rhombohedral KLiNb$_2$O$_6$ in #160 was studied in PBEsol, where its direction-averaged hole mass m$_h$ (harmonic mean) equals 1.575 m_e.
tetragonal WRu$_3$ in #139 was studied in PBEsol, where its electronic density of states near the Fermi level (within about 0.2 eV) equals 0.842 states/eV per atom, its average Fermi velocity equals 4.973 10⁵ m/s, its VRH shear modulus G equals 186.8 GPa, its Hill Young's modulus E$_H$ equals 473.2 GPa, its elastic stiffness c11 equals 498.6 GPa and its elastic stiffness c12 equals 266.0 GPa.
tetragonal In$_7$As$_5$Sb$_2$ in #119 was studied in LDA (remark: doubtful: it includes the strain energy of another functional's geometry), where its formation energy equals -0.17 eV per atom.
Within revTPSS, cubic Ca$_6$SnPbNF in #216 is found to have a cell volume per atom of 23.8 A^3/atom.
RbN3 in I4/mcm (on the lattice of CsN3) was studied in PBEsol, where its frequency of the lowest Γ-point optical mode (negative values denote imaginary frequencies) equals 44.92 cm⁻¹, its average high-frequency dielectric constant equals 2.393, its polarization-averaged long-wavelength refractive index equals 1.547 and its optical anisotropy Δn (n$_e$ − n$_o$) equals -0.192.
trigonal MgTlBiCl$_6$ in #149 (+2.4% (11$\bar{2}$0) biaxial strain) was studied in HSE06, where its calculated minimum direct band gap equals 4.619 eV, its total energy per atom referenced to zero strain equals 2.408 meV/atom and its average of the two in-plane principal stresses (tension taken as positive) equals 0.496 GPa.
tetragonal Hf$_3$NbC$_4$ in #123 was studied in PET-MAD-S 1.6 (machine-learned potential), where its VRH shear modulus G equals 176.3 GPa, its Hill Young's modulus E$_H$ equals 422.4 GPa, its elastic stiffness c11 equals 465.3 GPa, its elastic stiffness c12 equals 154.1 GPa, its elastic stiffness c13 equals 79.61 GPa and its elastic stiffness c33 equals 537.1 GPa.
Within r2SCAN, V2CrCo6Al3 in Immm is found to have a mean nearest-neighbour (NN) distance of vanadium for a coordination number of 8 of 2.455 angstrom.
orthorhombic NaO$_2$Cl in #63 was studied in HSE06, where its calculated energy band gap equals 3.98 eV.
Within r2SCAN, WCu2 in P6/mmm (on the lattice of TiCu2) (remark: doubtful) is found to have an electrical resistivity at 300 K of 31.3 μΩ·cm.
Within PBEsol, tetragonal RhNi$_2$Zn$_3$ in #123 (remark: without LO-TO splitting) is found to have a highest-frequency Γ mode without LO–TO splitting of 246 cm⁻¹.
Within r2SCAN, cubic Ti6IrBi in Pm-3 (+1.5% biaxial strain in (001), no Poisson relaxation) is found to have a mean NN distance of 2.542 angstrom, a shortest Ti–neighbor distance in the first coordination shell of 2.404 angstrom and a largest Ti–ligand distance in the first coordination shell of 2.447 angstrom.